Computed values

According to DFT-PBEsol, AsCdSbSr₂ (space group Cmc2₁) has a lowest optical phonon at the zone centre (negative if imaginary) of 49.93 cm⁻¹.
At the DFT-PBEsol level, AlAsGeSe (space group P3m1) (with the lattice vectors of AlAsSiSe) shows a theoretical band gap of 0.8 eV.
According to hybrid DFT (HSE06), InN₄Sc₂Y (space group Cmmm) (-0.5% equibiaxial strain in (001)) has a theoretical band gap of 1.8 eV.
At the rVV10 level, 1T-Se₂Ti (ε = +2.4% along [11̄00], all other strain components zero) (remark: without LO-TO splitting) shows a highest zone-center phonon frequency of 272 cm-1.